Relaxed structures from a DFT study of the In vacancy at the P core of the Lomer edge dislocation in InP (F-43m)

They can include metastable forms and reference structures, such as a clean host or a free molecule. Learned potentials proposed many of the starting structures, and made any amorphous part.

The defect in the dipole's cell (In279P280, charge -2), relaxed in r2SCAN:
559
Lattice="20.6708 -20.9767 -2.0937 20.6722 20.9767 2.0832 0 0 16.707" pbc="T T T"
In 20.674 -18.755 -0.005
P 22.837 -17.256 -0.007
P 18.698 -17.205 -0.005
In 21.233 -12.78 -0.011
In 25.38 -12.811 -0.011
In 17.166 -12.66 -0.017
In 13.063 -12.511 -0.05
P 27.546 -11.366 -0.01
P 23.326 -11.273 -0.01
P 19.248 -11.213 -0.012
P 11.03 -11.052 0.007
P 15.169 -11.139 -0.026
In 8.952 -6.894 0.002
In 13.1 -6.895 -0.002
In 17.187 -6.832 -0.005
In 21.21 -6.739 -0.007
In 25.37 -6.741 -0.01
In 29.594 -6.668 -0.008
In 33.801 -6.667 -0.009
P 11.026 -5.517 -0.001
P 6.933 -5.412 -0.001
P 15.121 -5.416 -0.004
P 19.13 -5.231 -0.006
P 23.249 -5.226 -0.008
P 27.428 -5.189 -0.012
P 35.965 -5.181 -0.011
P 31.699 -5.084 -0.009
In 9.66 -1.205 -0.003
In 12.402 -1.207 -0.004
In 5.714 -0.827 -0.003
In 16.351 -0.829 -0.007
In 1.542 -0.747 -0.004
In 20.524 -0.75 -0.014
In 24.76 -0.701 -0.026
In 38.66 -0.719 -0.018
In 29.104 -0.628 0.03
In 34.366 -0.629 -0.004
In 29.904 2.67 2.041
P 20.215 -20.202 2.084
In 23.107 -15.782 2.081
In 18.982 -15.74 2.081
P 25.268 -14.317 2.081
P 21.093 -14.248 2.082
P 17.095 -14.08 2.082
In 19.282 -9.76 2.077
In 23.356 -9.766 2.078
In 27.547 -9.813 2.079
In 11.033 -9.661 2.097
In 15.192 -9.722 2.065
P 8.924 -8.303 2.089
P 13.132 -8.298 2.087
P 17.247 -8.271 2.075
P 25.448 -8.269 2.078
P 21.305 -8.226 2.079
P 29.622 -8.231 2.079
In 11.029 -4.109 2.086
In 7.064 -3.992 2.086
In 14.995 -3.994 2.082
In 18.915 -3.761 2.082
In 23.047 -3.726 2.075
In 27.286 -3.676 2.081
In 36.107 -3.662 2.078
In 31.696 -3.539 2.091
P 9.078 -2.559 2.085
P 12.981 -2.561 2.085
P 5.249 -2.262 2.086
P 16.81 -2.266 2.082
P 20.902 -2.216 2.077
P 25.081 -2.195 2.068
P 29.388 -2.156 2.097
P 38.324 -2.201 2.073
P 34.008 -2.122 2.082
In 8.503 2.018 2.086
In 13.557 2.016 2.085
In 4.195 2.193 2.088
In 17.863 2.189 2.085
In 22.05 2.217 2.087
In 26.145 2.269 2.076
In 37.249 2.252 2.079
In 33.426 2.764 2.058
P 11.03 3.207 2.084
P 6.449 3.614 2.086
P 15.609 3.612 2.084
P 19.888 3.718 2.083
P 24.016 3.774 2.079
P 27.845 4.091 2.062
P 35.542 4.072 2.074
P 31.634 4.462 2.051
In 8.943 7.999 2.083
In 13.115 7.998 2.082
In 17.347 8.162 2.079
In 21.49 8.193 2.072
In 25.548 8.318 2.066
In 29.595 8.585 2.127
P 11.029 9.586 2.084
P 15.182 9.61 2.082
P 19.397 9.704 2.078
P 23.467 9.769 2.074
P 27.484 9.914 2.092
In 17.353 14.24 2.083
In 21.513 14.244 2.082
In 25.525 14.168 2.084
P 19.474 15.755 2.083
P 23.583 15.766 2.083
In 31.678 5.8 4.145
In 20.687 -18.757 4.171
P 22.847 -17.255 4.17
P 18.715 -17.202 4.172
In 21.248 -12.773 4.171
In 25.387 -12.809 4.17
In 17.19 -12.648 4.172
In 13.111 -12.459 4.174
P 27.549 -11.363 4.169
P 23.336 -11.267 4.17
P 19.267 -11.201 4.172
P 11.02 -11.077 4.174
P 15.211 -11.102 4.173
In 8.952 -6.893 4.174
In 13.109 -6.891 4.173
In 17.18 -6.849 4.17
In 21.206 -6.741 4.168
In 25.36 -6.749 4.17
In 29.589 -6.676 4.17
In 33.806 -6.677 4.171
P 11.029 -5.519 4.173
P 6.932 -5.412 4.173
P 15.127 -5.412 4.171
P 19.121 -5.239 4.168
P 23.245 -5.225 4.165
P 27.419 -5.199 4.17
P 35.969 -5.186 4.167
P 31.7 -5.098 4.174
In 9.659 -1.208 4.174
In 12.399 -1.21 4.174
In 1.555 -0.754 4.176
In 5.719 -0.83 4.175
In 16.337 -0.836 4.172
In 20.498 -0.765 4.17
In 24.721 -0.733 4.166
In 28.994 -0.668 4.168
In 38.682 -0.732 4.165
In 34.399 -0.648 4.168
P 7.935 0.627 4.175
P 14.123 0.625 4.174
P 3.744 0.747 4.176
P 18.311 0.742 4.173
P 22.507 0.766 4.173
P 26.724 0.836 4.166
P 36.674 0.831 4.17
P 30.569 1.373 4.185
P 32.801 1.383 4.165
In 11.028 4.8 4.173
In 6.648 5.105 4.175
In 15.407 5.103 4.172
In 19.615 5.192 4.171
In 23.733 5.237 4.167
In 27.706 5.504 4.155
In 35.667 5.503 4.162
P 8.92 6.434 4.174
P 13.135 6.434 4.173
P 17.455 6.659 4.172
P 21.624 6.731 4.171
P 25.612 6.906 4.17
P 29.591 7.146 4.176
P 33.774 7.131 4.161
In 11.027 11.152 4.172
In 15.177 11.164 4.171
In 19.363 11.212 4.167
In 23.433 11.222 4.163
In 27.494 11.311 4.179
P 13.103 12.747 4.172
P 17.272 12.712 4.17
P 25.44 12.748 4.173
P 21.411 12.757 4.167
In 19.686 17.247 4.17
In 23.808 17.233 4.169
P 21.821 18.772 4.169
P 20.215 -20.202 6.259
In 23.107 -15.782 6.26
In 18.983 -15.74 6.262
P 25.268 -14.316 6.259
P 21.094 -14.248 6.26
P 17.095 -14.08 6.262
In 19.283 -9.757 6.266
In 23.353 -9.768 6.262
In 27.545 -9.814 6.259
In 11.033 -9.66 6.251
In 15.193 -9.72 6.28
P 8.925 -8.301 6.26
P 13.132 -8.296 6.259
P 17.248 -8.268 6.269
P 25.445 -8.272 6.26
P 21.305 -8.221 6.262
P 29.621 -8.235 6.259
In 11.028 -4.11 6.261
In 7.064 -3.994 6.262
In 14.992 -3.998 6.262
In 18.906 -3.768 6.258
In 23.033 -3.739 6.258
In 27.274 -3.68 6.258
In 36.111 -3.667 6.256
In 31.692 -3.534 6.257
P 9.077 -2.561 6.262
P 12.979 -2.563 6.262
P 5.251 -2.263 6.263
P 16.805 -2.268 6.261
P 20.891 -2.225 6.259
P 25.063 -2.209 6.259
P 38.331 -2.208 6.255
P 29.369 -2.138 6.258
P 34.013 -2.122 6.257
In 8.505 2.017 6.263
In 13.552 2.015 6.262
In 4.202 2.191 6.265
In 17.853 2.187 6.261
In 22.036 2.215 6.26
In 26.124 2.251 6.258
In 37.27 2.254 6.256
In 29.912 2.751 6.259
In 33.456 2.754 6.256
P 11.028 3.207 6.263
P 6.453 3.614 6.264
P 15.602 3.612 6.262
P 19.876 3.719 6.261
P 24.003 3.774 6.259
P 27.816 4.087 6.259
P 35.562 4.075 6.256
P 31.683 4.474 6.257
In 8.944 8 6.263
In 13.11 8 6.262
In 17.335 8.167 6.261
In 21.469 8.207 6.26
In 25.52 8.338 6.259
In 29.588 8.537 6.257
P 11.027 9.588 6.262
P 15.174 9.614 6.261
P 19.381 9.714 6.261
P 23.444 9.785 6.26
P 27.489 9.896 6.258
In 17.358 14.235 6.261
In 21.515 14.237 6.259
In 25.521 14.172 6.257
P 19.477 15.752 6.258
P 23.58 15.769 6.258
In 20.674 -18.755 8.347
P 22.838 -17.257 8.347
P 18.698 -17.205 8.349
P 27.545 -11.367 8.349
P 11.03 -11.051 8.341
In 8.951 -6.894 8.347
In 13.1 -6.894 8.35
In 25.362 -6.747 8.348
In 29.589 -6.675 8.346
In 33.806 -6.675 8.345
P 11.026 -5.516 8.35
P 27.42 -5.197 8.347
P 35.968 -5.184 8.346
P 31.7 -5.096 8.341
In 20.498 -0.765 8.349
In 28.994 -0.667 8.347
In 38.682 -0.732 8.344
In 34.399 -0.648 8.345
P 18.311 0.742 8.348
P 22.507 0.766 8.346
P 26.724 0.836 8.349
P 36.674 0.831 8.341
P 30.569 1.373 8.332
P 32.801 1.383 8.348
In 35.667 5.503 8.35
P 21.623 6.731 8.349
P 25.612 6.906 8.348
P 29.591 7.146 8.339
In 27.494 11.312 8.337
P 25.44 12.749 8.344
In 19.692 17.241 8.348
In 23.811 17.23 8.348
P 21.825 18.769 8.348
In 21.233 -12.779 8.354
In 25.379 -12.811 8.35
In 17.167 -12.659 8.36
In 13.064 -12.51 8.396
P 23.325 -11.272 8.351
P 19.248 -11.211 8.354
P 15.169 -11.137 8.371
In 17.187 -6.831 8.352
In 21.208 -6.736 8.352
P 6.933 -5.411 8.351
P 15.12 -5.414 8.352
P 19.128 -5.228 8.352
P 23.247 -5.222 8.354
In 9.658 -1.209 8.351
In 12.399 -1.211 8.351
In 1.555 -0.754 8.354
In 5.719 -0.831 8.353
In 16.337 -0.835 8.351
In 24.72 -0.733 8.352
P 7.935 0.627 8.352
P 14.122 0.624 8.35
P 3.744 0.747 8.353
In 11.028 4.8 8.352
In 6.647 5.105 8.353
In 15.407 5.103 8.351
In 19.615 5.192 8.351
In 23.733 5.237 8.351
In 27.706 5.505 8.362
In 31.678 5.8 8.37
P 8.92 6.434 8.352
P 13.135 6.434 8.352
P 17.455 6.66 8.351
P 33.774 7.131 8.352
In 11.027 11.15 8.353
In 15.179 11.161 8.354
In 19.364 11.212 8.354
In 23.433 11.223 8.355
P 13.105 12.742 8.353
P 17.273 12.712 8.353
P 21.411 12.759 8.352
P 20.196 -20.202 10.433
In 23.081 -15.786 10.441
In 18.936 -15.748 10.445
P 21.059 -14.259 10.44
P 25.251 -14.323 10.437
P 17.038 -14.099 10.447
In 19.282 -9.756 10.439
In 23.355 -9.766 10.438
In 27.546 -9.812 10.436
In 11.022 -9.661 10.436
In 15.197 -9.703 10.44
P 8.922 -8.294 10.437
P 13.124 -8.297 10.438
P 17.253 -8.26 10.439
P 25.448 -8.269 10.438
P 21.305 -8.223 10.438
P 29.622 -8.231 10.436
In 11.027 -4.11 10.44
In 7.064 -3.994 10.44
In 14.993 -3.995 10.441
In 18.916 -3.756 10.441
In 23.047 -3.723 10.443
In 27.286 -3.675 10.435
In 36.107 -3.661 10.435
In 31.696 -3.538 10.425
P 9.077 -2.559 10.441
P 12.979 -2.562 10.441
P 5.25 -2.263 10.442
P 16.808 -2.266 10.44
P 20.903 -2.213 10.444
P 29.389 -2.155 10.419
P 38.324 -2.2 10.437
P 34.008 -2.122 10.432
In 8.503 2.017 10.441
In 13.557 2.016 10.439
In 4.195 2.192 10.441
In 17.863 2.189 10.437
In 22.049 2.217 10.432
In 26.145 2.27 10.439
In 37.249 2.252 10.432
P 11.03 3.207 10.441
P 6.449 3.613 10.441
P 15.609 3.611 10.439
P 19.888 3.718 10.439
P 24.015 3.774 10.438
P 35.542 4.071 10.438
In 8.943 7.999 10.443
In 13.115 7.997 10.443
In 17.348 8.161 10.445
In 21.491 8.193 10.448
In 29.595 8.586 10.387
P 11.029 9.585 10.442
P 15.183 9.609 10.443
P 19.398 9.704 10.443
P 23.467 9.77 10.445
P 27.484 9.915 10.424
In 17.356 14.238 10.44
In 21.513 14.244 10.439
In 25.525 14.169 10.434
P 19.475 15.756 10.44
P 23.584 15.767 10.437
P 25.081 -2.194 10.451
In 29.904 2.669 10.477
In 33.426 2.765 10.455
P 27.845 4.091 10.454
P 31.633 4.462 10.463
In 25.548 8.318 10.451
In 20.58 -18.745 12.524
P 22.779 -17.263 12.524
P 18.565 -17.213 12.525
In 21.233 -12.78 12.525
In 25.379 -12.812 12.524
In 17.171 -12.655 12.526
In 13.088 -12.472 12.527
P 27.545 -11.367 12.523
P 23.326 -11.273 12.525
P 19.251 -11.209 12.525
P 11.024 -11.052 12.527
P 15.189 -11.115 12.526
In 8.95 -6.894 12.528
In 13.099 -6.895 12.527
In 17.186 -6.831 12.527
In 21.209 -6.738 12.526
In 25.37 -6.741 12.526
In 29.594 -6.668 12.522
In 33.801 -6.667 12.523
P 11.025 -5.517 12.528
P 6.932 -5.411 12.529
P 15.119 -5.415 12.528
P 19.129 -5.23 12.527
P 23.249 -5.226 12.526
P 27.428 -5.188 12.528
P 35.966 -5.181 12.523
P 31.7 -5.083 12.524
In 9.659 -1.206 12.529
In 12.401 -1.207 12.53
In 5.714 -0.828 12.531
In 16.351 -0.829 12.53
In 1.542 -0.748 12.534
In 20.524 -0.748 12.535
In 24.76 -0.699 12.545
In 38.66 -0.718 12.528
In 29.103 -0.627 12.485
In 34.365 -0.629 12.518
P 7.931 0.626 12.529
P 14.132 0.623 12.525
P 3.735 0.747 12.529
P 18.332 0.743 12.523
P 22.547 0.772 12.519
P 26.804 0.818 12.49
P 36.639 0.83 12.515
P 32.69 1.34 12.472
In 11.033 4.799 12.532
In 6.638 5.104 12.531
In 15.43 5.1 12.532
In 19.66 5.183 12.54
In 35.604 5.478 12.548
P 8.917 6.43 12.53
P 13.148 6.428 12.53
P 17.486 6.648 12.531
P 21.68 6.709 12.535
P 25.677 6.881 12.544
P 29.593 7.247 12.489
In 11.028 11.153 12.529
In 15.178 11.164 12.53
In 19.364 11.214 12.528
In 23.433 11.229 12.525
In 27.499 11.311 12.516
P 13.103 12.747 12.53
P 17.273 12.713 12.529
P 25.444 12.749 12.522
P 21.41 12.761 12.526
In 19.686 17.249 12.529
In 23.809 17.231 12.526
P 21.822 18.771 12.528
P 30.493 1.467 12.625
In 23.807 5.21 12.555
In 27.808 5.515 12.567
In 31.535 5.717 12.63
P 33.661 7.047 12.569
P 20.195 -20.201 14.616
In 23.082 -15.786 14.607
In 18.936 -15.748 14.605
P 21.06 -14.259 14.609
P 25.252 -14.323 14.61
P 17.038 -14.1 14.603
In 19.282 -9.757 14.612
In 23.356 -9.766 14.611
In 27.548 -9.811 14.61
In 11.022 -9.661 14.619
In 15.197 -9.703 14.613
P 8.922 -8.295 14.619
P 13.124 -8.298 14.617
P 17.254 -8.26 14.614
P 25.449 -8.269 14.611
P 21.306 -8.224 14.612
P 29.623 -8.229 14.61
In 11.027 -4.111 14.617
In 7.064 -3.994 14.618
In 14.993 -3.996 14.616
In 18.917 -3.759 14.614
In 23.051 -3.729 14.612
In 27.315 -3.653 14.612
In 36.097 -3.654 14.61
In 31.676 -3.516 14.611
P 9.078 -2.559 14.617
P 12.979 -2.563 14.617
P 5.249 -2.264 14.618
P 16.81 -2.268 14.615
P 20.906 -2.22 14.614
P 25.086 -2.205 14.612
P 38.321 -2.205 14.609
P 29.394 -2.11 14.611
P 34.002 -2.111 14.61
In 8.493 2.021 14.617
In 13.592 2.019 14.616
In 4.156 2.197 14.618
In 17.954 2.197 14.614
In 22.276 2.241 14.614
In 26.67 2.259 14.611
In 37.043 2.296 14.609
In 33.024 2.688 14.61
P 11.038 3.204 14.616
P 6.427 3.61 14.617
P 15.663 3.605 14.615
P 20.022 3.703 14.615
P 24.353 3.747 14.613
P 35.211 4.047 14.609
P 28.581 4.125 14.611
P 30.869 4.223 14.61
In 8.943 7.999 14.617
In 13.116 7.998 14.616
In 17.348 8.162 14.615
In 21.488 8.195 14.613
In 25.537 8.337 14.612
In 29.584 8.581 14.61
P 11.029 9.586 14.617
P 15.183 9.609 14.616
P 19.397 9.705 14.614
P 23.457 9.78 14.613
P 27.481 9.923 14.611
In 17.354 14.24 14.616
In 21.514 14.244 14.614
In 25.526 14.166 14.613
P 19.475 15.755 14.615
P 23.585 15.765 14.613
P 30.494 1.466 16.6
In 31.535 5.716 16.591
P 7.932 0.627 16.705
P 14.133 0.623 16.706
P 3.735 0.747 16.708
P 18.332 0.743 16.705
P 22.546 0.771 16.708
P 26.805 0.817 16.732
P 36.64 0.83 16.704
P 32.691 1.34 16.747
In 11.033 4.8 16.701
In 6.638 5.104 16.703
In 15.43 5.1 16.698
In 19.66 5.183 16.689
In 23.807 5.21 16.67
In 27.809 5.516 16.657
In 35.604 5.478 16.67
P 8.917 6.43 16.703
P 13.148 6.428 16.702
P 17.486 6.649 16.699
P 21.68 6.71 16.692
P 25.678 6.88 16.68
P 33.66 7.047 16.651
P 29.593 7.248 16.732
In 11.027 11.154 16.704
In 15.177 11.165 16.703
In 19.364 11.213 16.701
In 23.432 11.228 16.701
In 27.499 11.311 16.707
P 13.103 12.748 16.704
P 17.272 12.713 16.703
P 25.444 12.748 16.703
P 21.41 12.761 16.702
In 19.684 17.247 16.703
In 23.809 17.231 16.701
P 21.821 18.768 16.702
